Simulation summary

Task: estimate the DFT-r2SCAN result for orthorhombic RbPm₂F₇ (Cmmm).
Answer: effective hole mass parallel to a 2.1 m₀ and m*h,b 5.9 m₀

Q: What does DFT-r2SCAN give for tetragonal YCuMg₃₀O₃₂ (P4/mmm)?
A: The volume per atom is 9.5 Å3/atom.

Q: What does DFT-r2SCAN give for orthorhombic Y₃Rh₂Sn₇ (Cmmm)?
A: The L* value is 80, the colour parameter a* is -2, the color parameter b* is 3 and the CIELAB chroma C* is 3.

Q: What does r²SCAN with spin–orbit coupling give for triclinic C₁₃H₁₅F₅OZn (P1̄)?
A: The valence-band spin splitting Δv is 0.00 meV, the linear-in-k valence-band spin-splitting parameter is 0.00 eV Å, the magnitude of the conduction-band spin splitting is 0.00 meV and the spin-splitting strength α in the conduction band is 0.00 eV Å.

Q: What does DFT-r2SCAN give for orthorhombic Mg₄GaSn₃ (Pmm2)?
A: The 4s orbital population per Ga atom (occupied states) is 1.5, the centre of gravity of the occupied Ga 4s states with respect to the Fermi energy is -6.27 eV, the 4p orbital population per Ga atom (occupied states) is 2.9, the centre of gravity of the occupied Ga 4p states with respect to the Fermi energy is -2.91 eV, the 5s orbital population per Sn atom (occupied states) is 1.6 and the centre of gravity of the occupied Sn 5s states with respect to the Fermi energy is -7.71 eV.

Q: What does DFT-r2SCAN give for LaPd4Bi (F-43m)?
A: The density is 11 g/cm3.

Task: estimate the DFT-r2SCAN result for tetragonal KBe₄P₃ (P4/mmm).
Answer: ΔHf -0.47 eV/atom

Task: estimate the DFT-HSE06 result for BaAg2CrS4 (I222).
Answer: calculated Eg (direct) 0.70 eV

Q: What does DFT-r2SCAN give for monoclinic Sr₂LaPaN₄ (P2/m)?
A: The me* (2° from a*) is 0.46 m₀, the electron effective mass me* along the b direction is 0.58 m₀ and the effective electron mass at 2° to the c direction is 0.62 m₀.

Task: estimate the DFT-r2SCAN result for tetragonal SrRuPdSn₂ (P4/nmm).
Answer: density of states at the Fermi energy 0.54 per eV per atom

Q: What does DFT-r2SCAN give for the Mössbauer signal from 193Ir nuclei in tetragonal ZrIrPt₂ (P4/mmm)?
A: The Ir Mössbauer isomer shift with respect to iridium metal is 0.00 mm/s.

Q: What does DFT-r2SCAN give for trigonal CaPaNi₂P₂ (P3̄m1)?
A: The real part of the relative permittivity at 633 nm is 9.3 and the imaginary dielectric function ε2(633 nm) is 20.